Computed values

Task: estimate the LAK result for cubic Rh4Sn3Pb5 (space group P-43m, no. 215) (remark: doubtful).
Answer: RhSn2–RhPb2 mixing energy (Fm-3m endmembers as reference) 32.41 meV/atom